DFT results

Q: What does DFT-r2SCAN give for AgBi2TeO8 in C2/m?
A: The field gradient Vzz (Te) is -9.76 ×10²¹ V/m² and the field gradient's asymmetry (Te) is 0.15.

Task: estimate the DFT-r2SCAN result for YPtCuAl2 in I4mm.
Answer: field gradient Vzz (Y) 7.23 ×10²¹ V/m², field gradient's asymmetry (Y) 0.00, field gradient Vzz (Cu) -1.68 ×10²¹ V/m², field gradient's asymmetry (Cu) 0.00, quadrupole coupling size (Cu) 8.95 MHz and highest NQR line (Cu) 4.47 MHz

Task: estimate the DFT-r2SCAN result for BaSr3Ca2Mo2O12 in R3m, No. 160.
Answer: volume 14 Å³/atom

Q: What does DFT-HSE06 give for BaLaAgS3 in Pnma, No. 62?
A: The calculated band gap is 2.4 eV.

Task: estimate the r²SCAN+rVV10 result for CsRb2Bi2Cl9 in P-3m1.
Answer: mean Bader basin volume (Cs) 39.5 Å³, mean Bader basin volume (Rb) 31.2 Å³, mean Bader basin volume (Bi) 19.7 Å³ and mean Bader basin volume (Cl) 34.3 Å³

Task: estimate the r²SCAN+U+rVV10 result for BaHgMnBr4 in P21/m.
Answer: nearest neighbours (Mn–Br) 2.47 Å, nearest neighbours (Hg–Mn) 2.99 Å and nearest neighbours (Ba–Br) 3.20 Å

Q: What does DFT-r2SCAN give for Sr2Rh4BiSb3 in P-4m2, No. 115?
A: The states at the Fermi level per eV per atom of its element (Sr 4d) is 0.38, the states at the Fermi level per eV per atom of its element (Rh 4d) is 0.71, the states at the Fermi level per eV per atom of its element (Bi 6s) is 0.088, the states at the Fermi level per eV per atom of its element (Bi 6p) is 0.33, the states at the Fermi level per eV per atom of its element (Sb 5s) is 0.045 and the states at the Fermi level per eV per atom of its element (Sb 5p) is 0.43.

Q: What does r²SCAN+U give for Ni3Ti2Te3O16 in Cm?
A: The nearest neighbours (Ti–O) is 1.71 Å, the nearest neighbours (Te–O) is 1.88 Å and the nearest neighbours (Ni–O) is 2.02 Å.